[r2SCAN] KBa3Zr2Nb2O12(210) surface in P-4m2: surface energy σ = 1.36 J/m^2
[r2SCAN] tetragonal PbTiO3(001) surface (remark: may be polar): surface energy σ = 2.24 J/m^2
[r2SCAN] manganese iron carbide (Mn2FeC) in P21/c, (101) face: surface energy σ = 1.81 J/m^2
[r2SCAN] LiHf2Co2CuSn2(01-15) surface in R3m, no spin (remark: may be polar): surface energy σ = 1.73 J/m^2